Computed values

| Formula | Space group | Case | Theory | Result |
|---|---|---|---|---|
| tetragonal NH₄BC₄N₄ | I4₁/a, No. 88 | - | r²SCAN+rVV10 | average electron effective mass 16.00 m0 |
| orthorhombic Cs₂F₄OSe | Cmcm, No. 63 | - | DFT-r2SCAN | mean atoms-in-molecules (AIM) basin volume for Cs 34.3 Å3; mean atoms-in-molecules (AIM) basin volume for Se 13.7 Å3; mean atoms-in-molecules (AIM) basin volume for O 17.3 Å3; mean atoms-in-molecules (AIM) basin volume for F 16.3 Å3 |
| monoclinic IrLaZn₁₁ | C2/m, No. 12 | 193Ir nuclear gamma resonance (NGR) spectrum | DFT-r2SCAN | chemical isomer shift of Ir relative to iridium metal -0.39 mm/s |
| CaVF7 | P21/m | - | r²SCAN shifted to the HSE06 gap | refractive index n (λ → ∞) 1.71; ε_inf 2.93; optical constant n at 589 nm 1.75; long-wavelength refractive-index anisotropy 0.056; birefringence at 589 nm 0.062; Abbe no. 28 |